ordered Sr0.2Ca0.8 in P6_3/mmc by r²SCAN+rVV10 -> theoretical density 1.83 g/cm3, E_coh per atom 2.14 eV atom⁻¹
PbBeSiO4 in Cm by r2SCAN -> theoretical density 5.75 g/cm3, ΔE vs. competing phases 15 meV atom⁻¹
Tl4V2O7·2H2O in P-1 by r²SCAN+rVV10 -> theoretical density 6.07 g/cm3, E_coh per atom 4.44 eV atom⁻¹
trigonal Ti2C in R-3m by r2SCAN -> theoretical density 4.52 g/cm3, ΔE vs. competing phases 21 meV atom⁻¹, E_coh per atom 6.39 eV atom⁻¹, Fermi-level density of states 0.67 per eV per atom
scheelite-type ZrGeO4 by r2SCAN -> theoretical density 6.02 g/cm3, ΔE vs. competing phases -15 meV atom⁻¹, E_coh per atom 6.29 eV atom⁻¹
BaPtIn2 in Cmcm by r2SCAN -> theoretical density 8.61 g/cm3, ΔE vs. competing phases -21 meV atom⁻¹, E_coh per atom 3.91 eV atom⁻¹, Fermi-level density of states 0.41 per eV per atom
LuYB4 in P6/mmm by r2SCAN -> theoretical density 7.32 g/cm3, ΔE vs. competing phases 2 meV atom⁻¹, E_coh per atom 6.23 eV atom⁻¹, Fermi-level density of states 0.27 per eV per atom
WB2O6 in C2/c by r2SCAN -> theoretical density 4.50 g/cm3, ΔE vs. competing phases 41 meV atom⁻¹, E_coh per atom 6.55 eV atom⁻¹
NaCa2IO6 in R-3 by r2SCAN -> theoretical density 4.22 g/cm3, ΔE vs. competing phases 33 meV atom⁻¹, E_coh per atom 4.30 eV atom⁻¹
sulvanite Cu3NbSe4 in P-43m by r²SCAN+rVV10 -> theoretical density 5.63 g/cm3, ΔE vs. competing phases -72 meV atom⁻¹, E_coh per atom 4.32 eV atom⁻¹
B2 ScRh by r2SCAN -> theoretical density 7.42 g/cm3, ΔE vs. competing phases -132 meV atom⁻¹, E_coh per atom 5.81 eV atom⁻¹, Fermi-level density of states 0.27 per eV per atom
NaGeTaO5 in C2/c by r²SCAN+rVV10 -> theoretical density 5.86 g/cm3, ΔE vs. competing phases 11 meV atom⁻¹, E_coh per atom 6.01 eV atom⁻¹
gamma-Li3PS4 by r2SCAN -> theoretical density 1.90 g/cm3, ΔE vs. competing phases -27 meV atom⁻¹, E_coh per atom 3.57 eV atom⁻¹
Tl3PO3S in P6_3 by r²SCAN+rVV10 -> theoretical density 6.93 g/cm3, ΔE vs. competing phases 44 meV atom⁻¹, E_coh per atom 4.15 eV atom⁻¹
W2Mo in P-3m1 by r2SCAN -> theoretical density 16.22 g/cm3, ΔE vs. competing phases 3 meV atom⁻¹, E_coh per atom 7.19 eV atom⁻¹, Fermi-level density of states 0.44 per eV per atom
MgGePCl3 in Pm by r²SCAN+rVV10 -> theoretical density 2.64 g/cm3, ΔE vs. competing phases 40 meV atom⁻¹, E_coh per atom 3.56 eV atom⁻¹
CaIrSn2 in Cmcm by r2SCAN -> theoretical density 8.77 g/cm3, ΔE vs. competing phases -47 meV atom⁻¹, E_coh per atom 4.56 eV atom⁻¹, Fermi-level density of states 0.34 per eV per atom
Lu2SbHO2 in Fmm2 by r²SCAN+D3 -> theoretical density 8.99 g/cm3, ΔE vs. competing phases 131 meV atom⁻¹, Fermi-level density of states 0.20 per eV per atom
CsSb2F7 in Fmm2 by r2SCAN -> theoretical density 4.26 g/cm3, ΔE vs. competing phases 50 meV atom⁻¹, E_coh per atom 3.80 eV atom⁻¹
YCoNiB2 in I-4m2 by r2SCAN -> theoretical density 6.47 g/cm3, E_coh per atom 5.69 eV atom⁻¹, Fermi-level density of states 0.424 per eV per atom
Sr3GaGeN2 in P2_1/m by r²SCAN+rVV10 -> theoretical density 4.55 g/cm3, ΔE vs. competing phases 66 meV atom⁻¹, E_coh per atom 3.99 eV atom⁻¹, Fermi-level density of states 0.23 per eV per atom
CaAuP in P6_3/mmc by r2SCAN -> theoretical density 7.13 g/cm3, E_coh per atom 3.98 eV atom⁻¹, Fermi-level density of states 0.05 per eV per atom
NbSeS3 in P-1 by r²SCAN+rVV10 -> theoretical density 3.96 g/cm3, ΔE vs. competing phases 53 meV atom⁻¹, E_coh per atom 4.47 eV atom⁻¹
ThHf3O8 in P1 by r2SCAN -> theoretical density 9.83 g/cm3, E_coh per atom 7.80 eV atom⁻¹
beta-CsCl by r²SCAN+rVV10 -> theoretical density 3.37 g/cm3, ΔE vs. competing phases 39 meV atom⁻¹, E_coh per atom 3.35 eV atom⁻¹ [measured: density 3.23 g/cm³ (halite type, high-temperature phase); CsCl (Pm-3m): cohesive energy 648 kJ/mol (heats of formation)]
KNa2BAs2 in I4/mmm by r²SCAN+rVV10 -> theoretical density 2.48 g/cm3, ΔE vs. competing phases 96 meV atom⁻¹, E_coh per atom 3.00 eV atom⁻¹
GaBF4 in Pbcn by r²SCAN+rVV10 -> theoretical density 3.15 g/cm3, E_coh per atom 4.78 eV atom⁻¹
Li3LuAs2 in P-3m1 by r2SCAN -> theoretical density 5.70 g/cm3, E_coh per atom 3.58 eV atom⁻¹
Rb2AgCl in Cmcm by r2SCAN -> theoretical density 3.37 g/cm3, ΔE vs. competing phases 61 meV atom⁻¹, E_coh per atom 2.47 eV atom⁻¹, Fermi-level density of states 0.13 per eV per atom
RaIn2Ga2 in I4/mmm by PBEsol -> theoretical density 7.55 g/cm3, Fermi-level density of states 0.21 per eV per atom
TlCrS2 in R3m by r2SCAN -> theoretical density 6.42 g/cm3, ΔE vs. competing phases 10 meV atom⁻¹, E_coh per atom 3.71 eV atom⁻¹
La3YSb2 in P-4m2 by r2SCAN -> theoretical density 6.34 g/cm3, ΔE vs. competing phases 50 meV atom⁻¹, E_coh per atom 4.51 eV atom⁻¹, Fermi-level density of states 0.96 per eV per atom